formula & functional & Ir-C distance in the transition state (breaking bond) [Å] & magnitude of the transition state's imaginary frequency (rigid slab) [cm-1] & net Bader charge on the adsorbate in the transition state [e] & zero-point correction to the forward barrier [eV] \\
\hline
scission of surface-bound Ir(CH$_2$CHCH$_2$)(CO)$_2$ into surface-bound Ir(CO)$_2$ and CH$_2$CHCH$_2$ on Ir(100) & rev-vdW-DF2 & 3.09 & 64 & -0.17 & -0.07 \\